Computed values

* trigonal MgCu2S2 (P-3m1): r2SCAN nearest-neighbour bond length d(Cu–S) 2.35 Å, nearest-neighbour bond length d(Mg–S) 2.62 Å
* tetragonal Ag5SrF8 (I-4m2): r2SCAN nearest-neighbour bond length d(Ag–F) 2.19 Å, nearest-neighbour bond length d(Sr–F) 2.37 Å
* tetragonal Ta3Sr4O10 (I4/mmm): r2SCAN nearest-neighbour bond length d(Ta–O) 2.00 Å, nearest-neighbour bond length d(Sr–O) 2.42 Å
* Rb4NaHg3F12 (Im-3m): r2SCAN nearest-neighbour bond length d(Hg–F) 2.18 Å, nearest-neighbour bond length d(Na–F) 2.29 Å, nearest-neighbour bond length d(Rb–F) 3.16 Å
* monoclinic NiCo5La12 (C2/m): r2SCAN+rVV10 nearest-neighbour bond length d(La–Co) 2.73 Å, nearest-neighbour bond length d(La–Ni) 2.81 Å
* RbKZnSn (P21/m): r2SCAN nearest-neighbour bond length d(Zn–Sn) 2.58 Å, nearest-neighbour bond length d(K–Sn) 3.71 Å, nearest-neighbour bond length d(Rb–K) 3.77 Å
* orthorhombic GaPtAgO4 (Imma): r2SCAN nearest-neighbour bond length d(Ga–O) 1.99 Å, nearest-neighbour bond length d(Pt–O) 2.04 Å, nearest-neighbour bond length d(Ag–O) 2.20 Å
* tetragonal PaBaTl2F8 (I-4m2): r2SCAN nearest-neighbour bond length d(Pa–F) 2.33 Å, nearest-neighbour bond length d(Ba–F) 2.69 Å, nearest-neighbour bond length d(Tl–F) 2.80 Å
* triclinic C5H9NO6S (P-1): r2SCAN+rVV10 nearest-neighbour bond length d(H–O) 1.02 Å, nearest-neighbour bond length d(H–N) 1.03 Å, nearest-neighbour bond length d(C–H) 1.09 Å, nearest-neighbour bond length d(C–O) 1.22 Å, nearest-neighbour bond length d(H–S) 1.35 Å
* NiPtZn3 (C2/c): r2SCAN nearest-neighbour bond length d(Ni–Zn) 2.57 Å, nearest-neighbour bond length d(Pt–Zn) 2.59 Å
* rhombohedral BiTi2S (R-3m): r2SCAN nearest-neighbour bond length d(Ti–S) 2.40 Å, nearest-neighbour bond length d(Ti–Bi) 2.97 Å
* hexagonal HfN (P63/mmc): r2SCAN nearest-neighbour bond length d(Hf–N) 2.27 Å
* tetragonal Rh2BaB2 (I4/mmm): r2SCAN nearest-neighbour bond length d(Rh–B) 2.10 Å, nearest-neighbour bond length d(Ba–Rh) 3.47 Å
* RbCaCuCl4 (P21/m): r2SCAN+rVV10 nearest-neighbour bond length d(Cu–Cl) 2.25 Å, nearest-neighbour bond length d(Ca–Cl) 2.69 Å, nearest-neighbour bond length d(Rb–Cl) 3.10 Å
* orthorhombic Zn10Ni2Y (Fmmm): r2SCAN nearest-neighbour bond length d(Ni–Zn) 2.46 Å, NN Zn–Zn separation 2.48 Å, nearest-neighbour bond length d(Y–Zn) 3.03 Å
* monoclinic VMgRbCl6 (C2): r2SCAN+U+rVV10 nearest-neighbour bond length d(V–Cl) 2.38 Å, nearest-neighbour bond length d(Mg–Cl) 2.48 Å, nearest-neighbour bond length d(Rb–Cl) 3.23 Å
* orthorhombic Al2MgY2 (Cmmm): r2SCAN NN Al–Al separation 2.63 Å, nearest-neighbour bond length d(Mg–Al) 3.03 Å, nearest-neighbour bond length d(Y–Al) 3.09 Å
* monoclinic SnCo2La2 (C2/c): r2SCAN NN Co–Co separation 2.22 Å, nearest-neighbour bond length d(Co–Sn) 2.77 Å, nearest-neighbour bond length d(La–Co) 3.03 Å
* cubic Zn2LaCa (Fm-3m): r2SCAN nearest-neighbour bond length d(Ca–Zn) 3.21 Å, nearest-neighbour bond length d(La–Zn) 3.21 Å
* monoclinic Ca4PS2Br (P2/m): r2SCAN nearest-neighbour bond length d(Ca–S) 2.79 Å, nearest-neighbour bond length d(Ca–P) 2.84 Å, nearest-neighbour bond length d(Ca–Br) 2.98 Å
* orthorhombic GaCuFrF6 (Imma): r2SCAN nearest-neighbour bond length d(Ga–F) 1.87 Å, nearest-neighbour bond length d(Cu–F) 1.89 Å, nearest-neighbour bond length d(Fr–F) 3.12 Å
* monoclinic GaN2H6Cl3 (C2/m): r2SCAN+rVV10 nearest-neighbour bond length d(N–H) 1.02 Å, nearest-neighbour bond length d(Ga–N) 2.00 Å, nearest-neighbour bond length d(Ga–Cl) 2.34 Å
* tetragonal AlBe2LiSe4 (I-42m): r2SCAN nearest-neighbour bond length d(Be–Se) 2.27 Å, nearest-neighbour bond length d(Al–Se) 2.39 Å, nearest-neighbour bond length d(Li–Se) 2.44 Å
* hexagonal AuAgSr2P2 (P-6m2): r2SCAN nearest-neighbour bond length d(Ag–P) 2.52 Å, nearest-neighbour bond length d(Au–P) 2.52 Å, nearest-neighbour bond length d(Sr–Au) 3.29 Å
* orthorhombic N2H8MoS4 (Pnma): r2SCAN+rVV10 nearest-neighbour bond length d(N–H) 1.02 Å, nearest-neighbour bond length d(Mo–S) 2.17 Å
* Rb5PdAuO2 (P4/mmm): r2SCAN+rVV10 nearest-neighbour bond length d(Pd–O) 2.04 Å, nearest-neighbour bond length d(Rb–O) 2.65 Å, nearest-neighbour bond length d(Rb–Au) 3.85 Å
* K2Na2US4 (C2/m): r2SCAN+rVV10 nearest-neighbour bond length d(U–S) 2.69 Å, nearest-neighbour bond length d(Na–S) 2.70 Å, nearest-neighbour bond length d(K–S) 3.11 Å
* rhombohedral VTl3Sb3Se8 (R-3m): r2SCAN+rVV10 nearest-neighbour bond length d(V–Se) 2.61 Å, nearest-neighbour bond length d(Sb–Se) 2.83 Å, nearest-neighbour bond length d(Tl–Se) 3.15 Å
* tetragonal Pd5TaP (P4/mmm): r2SCAN nearest-neighbour bond length d(Pd–P) 2.46 Å, NN Pd–Pd separation 2.78 Å, nearest-neighbour bond length d(Ta–Pd) 2.78 Å
* tetragonal Ir3RuZr4 (I4/mmm): r2SCAN nearest-neighbour bond length d(Zr–Ir) 2.74 Å, nearest-neighbour bond length d(Zr–Ru) 2.85 Å
* cubic Mn4MoHf (F-43m): r2SCAN NN Mn–Mn separation 2.50 Å, nearest-neighbour bond length d(Hf–Mn) 2.94 Å, nearest-neighbour bond length d(Mo–Mn) 2.94 Å
* orthorhombic Zn4AgIrLa2 (Amm2): r2SCAN NN Zn–Zn separation 2.64 Å, nearest-neighbour bond length d(Ir–Zn) 2.68 Å, nearest-neighbour bond length d(Ag–Zn) 2.71 Å, nearest-neighbour bond length d(La–Ir) 2.78 Å, nearest-neighbour bond length d(La–Ag) 2.92 Å